First-principles data

According to PET-OMat-S (machine-learned potential), Al6Ni4NbTa (space group I4/mmm) has an elastic stiffness constant C44 of 117.6 GPa, a polycrystalline Poisson's ratio ν (Hill average) of 0.286, a speed of sound (longitudinal, polycrystalline) of 6.184 km s⁻¹, a polycrystalline transverse sound velocity of 3.384 km s⁻¹ and a Debye temperature derived from elastic moduli of 470.9 K.
According to r2SCAN+D3(BJ), Zr2S2SeTe (space group P3m1) has an electronic DOS in a window of about ±0.2 eV centered on the Fermi energy of 0.222 states/eV per atom.
According to r2SCAN, AlAgPdPt (space group P4mm) has a unit cell dimension a of 2.892 Å, a unit-cell parameter c of 7.239 Å, a ρ of 11.97 g/cm^3 and an average nearest-neighbor distance ⟨d_NN⟩ of 2.648 Å.
At the r2SCAN level, Mg4CdS4Se (space group I-4m2) (-1.5% (110) biaxial strain) shows a total (electronic + ionic) dielectric constant of 6.8.
According to r2SCAN, GaCuC4N4 (space group P-43m) has a total (electronic + ionic) dielectric constant of 3.3.
According to r2SCAN, BeCd2Hg2Te5 (space group P1) has a CBM effective mass of 0.08 m_e.
According to vdW-DF, RuLi (space group P-6m2) has a calculated energy band gap of 0.00 eV.
According to PET-OMAD-S+D3(BJ) (machine-learned potential), GaAlAg2O4 (space group P-6m2) (superlattice period 2 + 2) has an incompressibility of 166 GPa.